Rb2AgHg in No. 11 by r²SCAN => n(Rb 4p) per atom summed over filled states 6.0, centroid of the occupied Rb 4p PDOS (EF = 0) -13.00 eV, n(Ag 4d) per atom summed over filled states 9.9, centroid of the occupied Ag 4d PDOS (EF = 0) -4.55 eV, n(Hg 5d) per atom summed over filled states 10, centroid of the occupied Hg 5d PDOS (EF = 0) -7.71 eV
SrPdSn in No. 189 by r²SCAN => average Bader volume of Sr 18.7 Å^3, average Bader volume of Pd 26.6 Å^3, average Bader volume of Sn 28.2 Å^3
La2Ir3PtSi4 in No. 115 by r²SCAN (remark: metallic, and in good metals electrons carry most of the heat) => Pugh's ductility index (B/G) 2.63, longitudinal sound velocity 4.89 km s⁻¹, transverse acoustic velocity 2.46 km s⁻¹, average speed of sound 2.76 km s⁻¹, Debye temperature TD 315 K, κ_min 0.80 W/m·K
Pb2V2O5(SeO3)2 in No. 2 by r²SCAN shifted to the HSE06 gap => static index of refraction (electronic only) 2.20, optical dielectric constant 4.83, real part of the complex refractive index at 589 nm 2.29, long-wavelength Δn 0.167, birefringence (λ = 589 nm) 0.196, Abbe number 18
CoIr in No. 141 by r²SCAN => lightness (L*) 85, CIE a* -1, CIE 1976 b* coordinate -5, chroma C* 5
Rb2GaTiBr6 in No. 14 by r²SCAN+U+rVV10 => magnitude of CQ(Ga) 1.25 MHz, maximum gallium nuclear quadrupole resonance (NQR) frequency 0.645 MHz, EFG Vzz (Ti) 8.35 ×10²¹ V/m², asymmetry parameter of the electric field gradient at Ti 0.17, magnitude of CQ(Ti) 49.9 MHz, maximum titanium nuclear quadrupole resonance (NQR) frequency 10.7 MHz
CaCoP2O7 in P-1 by r²SCAN+U => Pugh's ductility index (B/G) 1.88, longitudinal sound velocity 6.10 km s⁻¹, transverse acoustic velocity 3.40 km s⁻¹, average speed of sound 3.79 km s⁻¹, Debye temperature TD 501 K, κ_min 1.4 W/m·K
MnPdZn2 in No. 139 by r²SCAN => avg. Bader charge (Mn) 0.69 e, avg. Bader charge (Pd) -0.85 e, avg. Bader charge (Zn) 0.08 e